Computed values

| Crystal | Symmetry | Case | Functional | Remark | Result |
|---|---|---|---|---|---|
| Ga₆Al₂N₇P | P3m1, no. 156 | arsenic on the nitrogen site (site 3 of 7), 3.57% As doping | DFT (r2SCAN) | - | density of states within about 0.4 eV of the Fermi energy 0.036 states/eV per atom |
| NbCu₂ | P6/mmm, no. 191 | - | hybrid DFT (HSE06) | doubtful | density of states within about 0.4 eV of the Fermi energy 0.256 states/eV per atom |
| Sc₆Al₂CN | Fm3̄m, no. 225 | neutral aluminum vacancy, 40-site supercell, all Δμ = 0 relative to the elemental phases | DFT (r2SCAN) | - | formation energy 4.23 eV |
| Ag₅CuAu₂ | Pmm2, no. 25 | - | DFT (LDA) | doubtful: it includes the strain energy of another functional's geometry | alloy formation enthalpy from the Pmm2 parent compounds Ag₅Cu₃ and Ag₅Au₃ 2.512 meV atom⁻¹ |
| Nb₅Ru₃ | P4/mmm, no. 123 | (110) face, slab thickness = 11.2 Å | DFT (r2SCAN) | - | specific surface energy 2.26 J/m^2 |
| CoNiCu₃ | R3m, no. 160 | - | EAM (force field) | - | V/N 11.5 A^3/atom |
| TiTa₆W | Pm3̄, no. 200 | molybdenum on the tungsten site, sublattice concentration 1/4 | DFT (r2SCAN) | - | density of states within about 0.4 eV of the Fermi energy 0.922 states/eV per atom |
| Hf₂Fe₃Sn | P6₃/mmc, no. 194 | - | MS-B86bl | - | density of states within about 0.4 eV of the Fermi energy 0.536 states/eV per atom; spin polarization near the Fermi level -9.41 %; maximum local spin moment 1.800 μB |
| Y₃Zr₃TaN₈ | R3̄m, no. 166 | hafnium on the zirconium site, sublattice concentration 1/12 | DFT (PBEsol) | doubtful: two programs disagree under PBEsol | energy of substitution -0.07 eV |
| Co₂PtNiCu₄ | P3m1, no. 156 | (112̄0) face, slab thickness = 5.1 Å | MACE-MPA-0 (machine-learned potential) | - | specific surface energy 1.72 J/m^2 |
| Mg3Zn8Ga | Cm | - | DFT (LDA) | - | density of states within about 0.4 eV of the Fermi energy 0.277 states/eV per atom |
| LuTeH | P6̄m2, no. 187 | (112̄0) face, slab thickness = 7.7 Å | SCAN+rVV10 | - | EA 3.47 eV |
| HfCu₂Si₂ | I4/mmm, no. 139 | lead on the silicon site, sublattice concentration 1/10 | hybrid DFT (HSE06) | - | density of states within about 0.4 eV of the Fermi energy 0.244 states/eV per atom |
| HfTeHI | R3m, no. 160 | two-dimensional (2D) nanosheet, 2-layer | SCAN | - | harmonic mean of the directional hole effective masses 0.679 m₀ |
| Mg₂HfO₄ | Fd3̄m, no. 227 | neutral hafnium vacancy, 28-site supercell, all Δμ = 0 relative to the elemental phases | rMS-RPBEl | - | formation energy 13.47 eV |
| rubidium hexachlorotellurate(IV) | I4/m, no. 87 | (101) face, slab thickness = 17.7 Å | DFT (LDA) | - | ionisation energy 6.40 eV |
| potassium hexachloroniobate(IV) | P3̄m1, no. 164 | - | r²SCAN+SOC | - | calculated VBM–CBM gap 0.00 eV |
| CaAg₂S₂ | P3̄m1, no. 164 | mercury on the silver site, sublattice concentration 1/18 | hybrid DFT (HSE06) | - | energy of substitution 1.27 eV |
| K₂HOBr | P2₁/m, no. 11 | (100) face, slab thickness = 6.3 Å | DFT (r2SCAN) | - | EA 0.72 eV |
| CdHg₃ZnSe₅ | Imm2, no. 44 | arsenic on the selenium site (site 4 of 5), sublattice concentration 1/15 | hybrid DFT (HSE06) | doubtful: it includes the strain energy of another functional's geometry | energy of substitution 1.99 eV |
| CsKPdH₄ | I4̄m2, no. 119 | - | hybrid DFT (HSE06) | - | a 6.205 Å; lattice parameter c 8.203 Å; density 2.970 g cm⁻³; average nearest-neighbor distance 2.049 Å; shortest nearest-neighbor distance 1.647 Å |
| InGaSb₂ | Pm, no. 6 | germanium on the antimony site (site 5 of 6), sublattice concentration 1/12 | PET-OMat-S+D3(BJ) (machine-learned potential) | - | energy of substitution 0.37 eV |
| U₃Pd₂PtIn₃ | P6̄, no. 174 | - | DFT (PBEsol) | - | V/N 20.9 A^3/atom |
| InAlN₂ | Pmm2, no. 25 | scandium on the indium site (site 1 of 2), sublattice concentration 1/12 | PET-OMat-S (machine-learned potential) | - | energy of substitution -3.58 eV |